First-principles data

Meep, on r2SCAN with the gap of HSE06 run on Al3Te5 in Pmma, orthorhombic finished: wire-grid extinction ratio (ER) at λ = 248 nm = 43.1 dB, transmission of the wire grid at 248 nm = 41 %
an index that was given by hand run on Pd2ThS4 in I41/a, tetragonal, gap: HSE06, wavelength: 248, period: 100, width: 30, height: 150 (remark: with an index that was given by hand) finished: wire-grid extinction ratio (ER) at λ = 248 nm = 53.7 dB, transmission of the wire grid at 248 nm = 41 %, Re(ñ) of the film at 248 nm = 2.79, extinction coefficient k of the film at 248 nm = 1.67
Meep, on r2SCAN+U with the gap of HSE06 run on α-MoO3 in Pnma finished: wire-grid extinction ratio (ER) at λ = 248 nm = 26.5 dB, transmission of the wire grid at 248 nm = 35 %
Meep, on r2SCAN+rVV10 with the gap of HSE06 run on defect chalcopyrite zinc selenogallate finished: wire-grid extinction ratio (ER) at λ = 248 nm = 32.9 dB, transmission of the wire grid at 248 nm = 35 %